formula & symmetry & system & theory & remark & isotropic ⁶⁹Ga hyperfine coupling a [MHz] & axial ⁶⁹Ga hyperfine coupling b (A∥ = a + 2b) [MHz] \\
\hline
beta-Ga2O3 & C2/m & Be on Ga's site, charge +1, spin 1, on the Ga site with 4 O at a mean 1.84 Å, about C1 symmetry, nucleus: Ga with 4 O at 1.83 to 1.87 Å, 5.13 Å from the atom with the most spin & PBEsol on HSE06 geometries & a lower, rearranged state exists; the isotropic part lacks core polarization & -14.6 & 0.45 \\
hexagonal GaN & - & iron-germanium pair (Fe_Ga–Ge_Ga), charge +1, spin 5/2, about Cs symmetry, nucleus: Ga with 4 N at 1.94 to 1.95 Å, 3.19 Å from the atom with the most spin, mean of 2 alike & r2SCAN on HSE06 geometries & the isotropic part lacks core polarization; in a test radical the isotropic part was over 25% off the all-electron value & 7.33 & 1.08 \\
zinc blende GaP & F-43m & oxygen-zinc pair (O_P–Zn_Ga), charge -1, spin 1/2, about Cs symmetry, nucleus: Ga with 3 P at 2.38 to 2.39 Å, with the most spin & hybrid DFT (HSE06) & this charge is never the stable one; the isotropic part lacks core polarization & 2214 & 73.6 \\